Computed values

With G0W0@ωB97X-D3(BJ)//ωB97X-D3(BJ), we obtain for gaseous AlH2(OSiMe3) (name: dihydrido(trimethylsiloxo)aluminium) (remark: not checked against measurements) a binding energy of occupied level 14 counted down from the HOMO, degenerate levels counted once of 22.9 eV and a binding energy of occupied level 15 counted down from the HOMO, degenerate levels counted once of 29.6 eV.
With G0W0@ωB97X-D3(BJ)//ωB97X-D3(BJ), we obtain for gaseous InMe2(iPr-amd) (name: (N,N'-diisopropylacetamidinato)dimethylindium) (remark: not checked against measurements) a binding energy of occupied level 14 counted down from the HOMO, degenerate levels counted once of 14.3 eV, a binding energy of occupied level 15 counted down from the HOMO, degenerate levels counted once of 14.6 eV, a binding energy of occupied level 16 counted down from the HOMO, degenerate levels counted once of 15.2 eV, a binding energy of occupied level 17 counted down from the HOMO, degenerate levels counted once of 16.0 eV, a binding energy of occupied level 18 counted down from the HOMO, degenerate levels counted once of 16.7 eV and a binding energy of occupied level 19 counted down from the HOMO, degenerate levels counted once of 17.3 eV.
With G0W0@ωB97X-D3(BJ)//ωB97X-D3(BJ), we obtain for gaseous InMe2(Me-amd) (name: (N,N'-dimethylacetamidinato)dimethylindium) (remark: not checked against measurements) a binding energy of occupied level 14 counted down from the HOMO, degenerate levels counted once of 16.2 eV, a binding energy of occupied level 15 counted down from the HOMO, degenerate levels counted once of 17.2 eV, a binding energy of occupied level 16 counted down from the HOMO, degenerate levels counted once of 21.0 eV, a binding energy of occupied level 17 counted down from the HOMO, degenerate levels counted once of 21.1 eV, a binding energy of occupied level 18 counted down from the HOMO, degenerate levels counted once of 22.5 eV and a binding energy of occupied level 19 counted down from the HOMO, degenerate levels counted once of 23.1 eV.
With G0W0@ωB97X-D3(BJ)//ωB97X-D3(BJ), we obtain for gaseous Al(acac) (name: (acetylacetonato)aluminium) (remark: not checked against measurements) a binding energy of occupied level 14 counted down from the HOMO, degenerate levels counted once of 17.2 eV, a binding energy of occupied level 15 counted down from the HOMO, degenerate levels counted once of 18.9 eV, a binding energy of occupied level 16 counted down from the HOMO, degenerate levels counted once of 19.9 eV, a binding energy of occupied level 17 counted down from the HOMO, degenerate levels counted once of 23.2 eV, a binding energy of occupied level 18 counted down from the HOMO, degenerate levels counted once of 24.5 eV and a binding energy of occupied level 19 counted down from the HOMO, degenerate levels counted once of 25.3 eV.
With G0W0@ωB97X-D3(BJ)//ωB97X-D3(BJ), we obtain for gaseous GaBr3(thf) (name: tribromo(tetrahydrofuran)gallium) (remark: not checked against measurements) a binding energy of occupied level 14 counted down from the HOMO, degenerate levels counted once of 16.4 eV, a binding energy of occupied level 15 counted down from the HOMO, degenerate levels counted once of 18.3 eV, a binding energy of occupied level 16 counted down from the HOMO, degenerate levels counted once of 18.6 eV, a binding energy of occupied level 17 counted down from the HOMO, degenerate levels counted once of 21.0 eV, a binding energy of occupied level 18 counted down from the HOMO, degenerate levels counted once of 21.1 eV and a binding energy of occupied level 19 counted down from the HOMO, degenerate levels counted once of 23.3 eV.
Calculations on gaseous S2F10 (name: disulfur decafluoride) with G0W0@ωB97X-D3(BJ)//ωB97X-D3(BJ) (remark: not checked against measurements) yield a binding energy of occupied level 14 counted down from the HOMO, degenerate levels counted once of 39.5 eV.